First-principles data

With r2SCAN+rVV10, we obtain for antifluorite Be$_2$C a calculated smallest direct band-gap energy E$_g$,dir of 4.64 eV.
Calculations on Rb(H$_2$SeO$_3$)(HSeO$_3$) (space group P2$_1$2$_1$2$_1$) (using the r²SCAN-relaxed structure) with evGW0 yield a calculated smallest direct band-gap energy E$_g$,dir of 7.58 eV. In the lab, it shows an optical gap of 4.84 eV (single crystal, 293 K, optical absorption edge).